DFT results

r²SCAN gives the (101) face of Sr<sub>3</sub>Ti<sub>2</sub>O<sub>5</sub>F<sub>4</sub> (I4/mmm, no. 139) (outermost layer F, subsurface TiO, from the bulk band edges) an ionization potential (IP) of 6.7 eV. HSE gives the (001) face of Ba<sub>2</sub>HfTe<sub>2</sub>S<sub>2</sub> (I4/mmm, no. 139) (outermost layer Te, subsurface Ba, from the bulk band edges) an ionization potential (IP) of 5.1 eV. r2SCAN+rVV10 gives the (211) face of BaSe (barium monoselenide) (Pm-3m, no. 221) (outermost layer half a plane of BaSe, subsurface BaSe, from the bulk band edges) an ionization potential (IP) of 4.1 eV. As measured, BaSe (cubic, Fm-3m) has an ionisation energy of 4.7 eV (298 K, photoelectric threshold). r2SCAN+rVV10 predicts that the (110) surface of Ba4TiP4 (P-43n) (ending in Ba over P, Ba, BaP, TiP, Ba, P (out of BaP) and BaP, from the bulk band edges) has an ionization potential (IP) of 2.5 eV. r²SCAN predicts that the (101) surface of Sr2CuO2(CO3) (I4/m) (ending in O over 2 Sr, O and O3C, from the bulk band edges) has an ionization potential (IP) of 3.4 eV. HSE predicts that the (01-1) surface of NH4Zn4(NH3)(PO4)3 (P-1) (ending in H (out of H2O) over O, HO (out of H2O) and N, from the bulk band edges) has an ionization potential (IP) of 7.7 eV. r²SCAN gives the (101̄1) facet of Sr₆BiAlB₆O₁₈ (R3̄) (outermost layer a half-occupied layer of AlO₂, subsurface O, from the bulk band edges) an ionization potential (IP) of 6.8 eV. r²SCAN gives the (100) face of Cu<sub>4</sub>FeGe<sub>2</sub>S<sub>7</sub> (C2, no. 5) (outermost layer CuS, subsurface CuS and GeS, from the bulk band edges) an ionization potential (IP) of 5.5 eV. HSE predicts that the (001) face of ordered GeTe<sub>0.5</sub>S<sub>0.5</sub> (P2<sub>1</sub>/m, no. 11) (outermost layer S, subsurface Ge, from the bulk band edges) has an ionization potential (IP) of 4.9 eV. r²SCAN gives the (101) surface of Sr3SiO5 (P4/ncc) (ending in half a plane of O over O, from the bulk band edges) an ionization potential (IP) of 5.1 eV. HSE gives the (001) face of LiBeAs (P4/nmm, no. 129) (outermost layer Li, subsurface As, from the bulk band edges) an ionization potential (IP) of 3.4 eV. HSE predicts that the (0001) face of CaPdTeO<sub>6</sub> (P-31c, no. 163) (outermost layer half a plane of Ca, subsurface 3 O, from the bulk band edges) has an ionization potential (IP) of 6.0 eV. HSE gives the (10-17) face of GeSbTe<sub>3</sub> (R-3, no. 148) (outermost layer half a plane of Te, subsurface Te (out of SbTe), Ge, Sb (out of SbTe), Te, half a plane of Te and Te, from the bulk band edges) an ionization potential (IP) of 4.9 eV. r²SCAN predicts that the (101) face of Cd<sub>2</sub>OSe (I-42d, no. 122) (outermost layer half a plane of Cd, subsurface Se, from the bulk band edges) has an ionization potential (IP) of 5.8 eV. HSE gives the (100) surface of Ca3Al2TiO8 (P21) (ending in half a plane of O over 2 O, from the bulk band edges) an ionization potential (IP) of 7.2 eV. r2SCAN+rVV10 gives the (100) surface of CdZnSe2 (P-4m2) (ending in CdSe over ZnSe, from the bulk band edges) an ionization potential (IP) of 5.8 eV. HSE predicts that the (001) surface of Ba3Al2P4 (Pnma) (ending in P over 2 Al, from the bulk band edges) has an ionization potential (IP) of 5.2 eV. r2SCAN+rVV10 predicts that the (10-10) face of Ba<sub>4</sub>Ge<sub>3</sub>S<sub>9</sub>Cl<sub>2</sub> (P6<sub>3</sub>, no. 173) (outermost layer S (out of BaS), subsurface half a plane of Cl, Ba (out of BaS) and S, from the bulk band edges) has an ionization potential (IP) of 6.9 eV. HSE gives the (011) face of YBi<sub>15</sub>O<sub>24</sub> (Pm, no. 6) (outermost layer 2 O, subsurface O and 2 O, from the bulk band edges) an ionization potential (IP) of 6.2 eV. HSE gives the (010) face of Ba<sub>2</sub>ErCl<sub>7</sub> (P2<sub>1</sub>/c, no. 14) (outermost layer Ba, subsurface Cl and Cl, from the bulk band edges) (remark: 4f levels left out) an ionization potential (IP) of 7.1 eV. HSE predicts that the (010) face of CuNi<sub>3</sub>O<sub>4</sub> (Cmmm, no. 65) (outermost layer CuNiO<sub>2</sub>, subsurface O, from the bulk band edges) has an ionization potential (IP) of 4.6 eV. HSE predicts that the (001) surface of Cr(SO4)F (C2/c) (ending in half a plane of Cr over O, from the bulk band edges) has an ionization potential (IP) of 10.3 eV. r²SCAN gives the (110) surface of K2HgO2 (I4/mmm) (ending in K2HgO2 over K2HgO2, from the bulk band edges) an ionization potential (IP) of 4.3 eV. r2SCAN+U gives the (21-30) face of MnInO<sub>3</sub> (indium manganite) (P6<sub>3</sub>cm, no. 185) (outermost layer Mn<sub>0.5</sub>O (out of MnInO<sub>3</sub>), subsurface half a plane of O, Mn<sub>0.5</sub>InO (out of MnInO), half a plane of O and MnInO<sub>3</sub>, from the bulk band edges) an ionization potential (IP) of 5.6 eV.